Calculated properties

Formula; Case; Functional; Remark; Result
free pair of neutral gallium and selenium atoms; lowest-energy state found, classical scattering from the repulsive branch, as a function of c.m. collision energy; scalar-relativistic CCSD(T); not checked against measurements; "momentum transfer cross-section σmt at a collision energy of 100 eV 3.78 Å²; momentum transfer cross-section σmt at a collision energy of 300 eV 2.38 Å²"
isolated system of two neutral cesium atoms; lowest-energy state found, classical scattering from the repulsive branch, as a function of c.m. collision energy; scalar-relativistic LDA; not checked against measurements; "momentum transfer cross-section σmt at a collision energy of 100 eV 7.08 Å²; momentum transfer cross-section σmt at a collision energy of 300 eV 4.18 Å²; momentum transfer cross-section σmt at a collision energy of 1000 eV 2.21 Å²; momentum transfer cross-section σmt at a collision energy of 3000 eV 1.15 Å²"
free pair of neutral potassium and krypton atoms; lowest-energy state found, classical scattering from the repulsive branch, as a function of c.m. collision energy; scalar-relativistic r2SCAN; not checked against measurements; "momentum transfer cross-section σmt at a collision energy of 100 eV 4.53 Å²; momentum transfer cross-section σmt at a collision energy of 300 eV 2.53 Å²; momentum transfer cross-section σmt at a collision energy of 1000 eV 1.20 Å²; momentum transfer cross-section σmt at a collision energy of 3000 eV 0.576 Å²"
free pair of neutral copper and rhodium atoms; lowest-energy state found, classical scattering from the repulsive branch, as a function of c.m. collision energy; scalar-relativistic LDA; not checked against measurements; "momentum transfer cross-section σmt at a collision energy of 100 eV 3.91 Å²; momentum transfer cross-section σmt at a collision energy of 300 eV 2.51 Å²; momentum transfer cross-section σmt at a collision energy of 1000 eV 1.40 Å²; momentum transfer cross-section σmt at a collision energy of 3000 eV 0.771 Å²"
free pair of neutral lithium and strontium atoms; lowest-energy state found, classical scattering from the repulsive branch, as a function of c.m. collision energy; scalar-relativistic MP2; "not checked against measurements; less sure, as one determinant describes the pair poorly"; "momentum transfer cross-section σmt at a collision energy of 100 eV 2.16 Å²; momentum transfer cross-section σmt at a collision energy of 300 eV 1.04 Å²; momentum transfer cross-section σmt at a collision energy of 1000 eV 0.421 Å²; momentum transfer cross-section σmt at a collision energy of 3000 eV 0.152 Å²"
free pair of neutral calcium and palladium atoms; lowest-energy state found, classical scattering from the repulsive branch, as a function of c.m. collision energy; scalar-relativistic MP2; not checked against measurements; "momentum transfer cross-section σmt at a collision energy of 100 eV 3.86 Å²; momentum transfer cross-section σmt at a collision energy of 300 eV 2.43 Å²; momentum transfer cross-section σmt at a collision energy of 1000 eV 1.35 Å²; momentum transfer cross-section σmt at a collision energy of 3000 eV 0.674 Å²"
free pair of neutral strontium and technetium atoms; lowest-energy state found, classical scattering from the repulsive branch, as a function of c.m. collision energy; scalar-relativistic r2SCAN; not checked against measurements; "momentum transfer cross-section σmt at a collision energy of 100 eV 4.66 Å²; momentum transfer cross-section σmt at a collision energy of 300 eV 3.03 Å²; momentum transfer cross-section σmt at a collision energy of 1000 eV 1.69 Å²; momentum transfer cross-section σmt at a collision energy of 3000 eV 0.876 Å²"
free pair of neutral molybdenum and iodine atoms; lowest-energy state found, classical scattering from the repulsive branch, as a function of c.m. collision energy; scalar-relativistic Hartree-Fock; not checked against measurements; "momentum transfer cross-section σmt at a collision energy of 100 eV 5.85 Å²; momentum transfer cross-section σmt at a collision energy of 300 eV 3.62 Å²; momentum transfer cross-section σmt at a collision energy of 1000 eV 1.95 Å²; momentum transfer cross-section σmt at a collision energy of 3000 eV 1.05 Å²"
isolated system of two neutral zinc atoms; lowest-energy state found, classical scattering from the repulsive branch, as a function of c.m. collision energy; scalar-relativistic ωB97M-V; not checked against measurements; "momentum transfer cross-section σmt at a collision energy of 100 eV 3.65 Å²; momentum transfer cross-section σmt at a collision energy of 300 eV 2.29 Å²; momentum transfer cross-section σmt at a collision energy of 1000 eV 1.22 Å²; momentum transfer cross-section σmt at a collision energy of 3000 eV 0.616 Å²"
free pair of neutral neon and mercury atoms; lowest-energy state found, classical scattering from the repulsive branch, as a function of c.m. collision energy; scalar-relativistic ωB97M-V; not checked against measurements; "momentum transfer cross-section σmt at a collision energy of 100 eV 3.72 Å²; momentum transfer cross-section σmt at a collision energy of 300 eV 2.21 Å²; momentum transfer cross-section σmt at a collision energy of 1000 eV 1.13 Å²; momentum transfer cross-section σmt at a collision energy of 3000 eV 0.558 Å²"
free pair of neutral phosphorus and chromium atoms; lowest-energy state found, classical scattering from the repulsive branch, as a function of c.m. collision energy; scalar-relativistic CCSD(T); "not checked against measurements; less sure, as one determinant describes the pair poorly"; "momentum transfer cross-section σmt at a collision energy of 100 eV 3.05 Å²; momentum transfer cross-section σmt at a collision energy of 300 eV 1.83 Å²; momentum transfer cross-section σmt at a collision energy of 1000 eV 0.866 Å²; momentum transfer cross-section σmt at a collision energy of 3000 eV 0.388 Å²"
free pair of neutral selenium and platinum atoms; lowest-energy state found, classical scattering from the repulsive branch, as a function of c.m. collision energy; scalar-relativistic PBE0; not checked against measurements; "momentum transfer cross-section σmt at a collision energy of 100 eV 4.75 Å²; momentum transfer cross-section σmt at a collision energy of 300 eV 3.17 Å²; momentum transfer cross-section σmt at a collision energy of 1000 eV 1.80 Å²; momentum transfer cross-section σmt at a collision energy of 3000 eV 0.999 Å²"